tetragonal Pd2CuGa (#123) was studied in HSE06, where its formation energy equals -0.63 eV atom⁻¹.

Within MACE-MPA-0+D3(BJ) (machine-learned potential), Ba3SiS (Imma) is found to have a formation energy of -0.93 eV atom⁻¹.

La3NbO7 (Pnma) was studied in mBEEF (remark: doubtful: it includes the strain energy of another functional's geometry), where its formation energy equals -3.64 eV atom⁻¹.

rhombohedral ZnMn2TiO6 (#146) was studied in OFR2 (remark: doubtful: it includes the strain energy of another functional's geometry), where its formation energy equals -2.18 eV atom⁻¹.

tetragonal HfCoGe2 (#129) was studied in PBEsol, where its formation energy equals -0.57 eV atom⁻¹.

Within HSE06, monoclinic Pb3Sn2ZnS6 (#12) is found to have a formation energy of -0.49 eV atom⁻¹.

rhombohedral LiRuO3 (#167) was studied in WC (remark: doubtful: it includes the strain energy of another functional's geometry), where its formation energy equals -1.50 eV atom⁻¹.

monoclinic ZrMoSn2S8 (#12) was studied in AM05 (remark: doubtful: it includes the strain energy of another functional's geometry), where its formation energy equals -0.68 eV atom⁻¹.